Simulation summary

formula; symmetry; case; method; log₁₀ D*_Ag (600 K, perfect crystal, value or upper limit) [log₁₀ of cm²/s]; activation energy for Ag diffusion in the perfect crystal from MD with a DFT-corrected potential [eV]
Ag3Nb4S8; P63mc; element: Ag, temperature: 600, vacancies: 0; PET-MAD corrected by r2SCAN, by classical dynamics; -4.87; 0.16
Ag7S4; P21; element: Ag, temperature: 600, vacancies: 0; PET-MAD corrected by r2SCAN, by classical dynamics; -4.77; 0.12